Task: estimate the one-shot HSE06 on r2SCAN+rVV10 orbitals and geometries result for a free-standing (011) slab of monoclinic (P21/c) ZrO₂ with 4 cation layers (clean slab) (remark: not checked against measurements; the k-mesh can miss a band edge).
Answer: electron affinity measured from the bulk E_C to the mean of the two surface vacuum levels 1.75 eV

Q: What does r2SCAN+rVV10 give for an unsupported 6-cation-layer (010) slab cleaved from ferroelectric o-Hf₀.₅Zr₀.₅O₂ (Pca21) (polar c axis, alternating Hf and Zr planes, 1 O adsorbed as peroxide on each surface per 27 Å² cell) (remark: not checked against measurements; the k-mesh can miss a band edge)?
A: The electron affinity χ referenced to the bulk CBM on the side with the higher vacuum level is 3.20 eV and the depth of the bulk conduction band minimum below vacuum on the lower-vacuum-level side is 3.09 eV.

Task: estimate the one-shot HSE06 on r2SCAN+rVV10 orbitals and geometries result for a Pbcn GeO₂ (001) slab model (α-PbO₂ prototype, 3 cation layers, no substrate) (Miller indices referred to a 4.3 × 5.3 × 4.8 Å cell, clean surface) (remark: not checked against measurements; it may have no barrier to the lower form; only metastable; the k-mesh can miss a band edge).
Answer: electron affinity measured from the bulk E_C to the mean of the two surface vacuum levels 4.83 eV

Task: estimate the r2SCAN+rVV10 result for a free-standing (011) slab of monoclinic (P21/c) HfO₂ with 8 cation layers (2 Cl in place of one O, substitution density 1 per 37 Å² on each surface) (remark: not checked against measurements; the k-mesh can miss a band edge).
Answer: electron affinity measured from the bulk E_C to the mean of the two surface vacuum levels 4.22 eV

Task: estimate the one-shot HSE06 on r2SCAN+rVV10 orbitals and geometries result for an unsupported ultrathin film of rutile-phase TiO₂ (P42/mnm) consisting of 10 cation planes parallel to (001) ((2×2) surface cell, 4 × (O → NH) substitution per face per 84 Å²) (remark: not checked against measurements; sensitive to the arrangement of H; one-shot gaps come out too wide in this compound; the k-mesh can miss a band edge).
Answer: electron affinity measured from the bulk E_C to the mean of the two surface vacuum levels 2.50 eV

Task: estimate the one-shot HSE06 on r2SCAN+rVV10 orbitals and geometries result for a substrate-free (-201) film of beta-Ga₂O₃ (C2/m) made up of 6 cationic layers (indexed on a 12.2 × 3.0 × 5.8 Å cell, 2×1 cell, with 1 × (3 O replaced by 2 N) on each face per 45 Å² cell) (remark: not checked against measurements; the k-mesh can miss a band edge).
Answer: electron affinity measured from the bulk E_C to the mean of the two surface vacuum levels 4.27 eV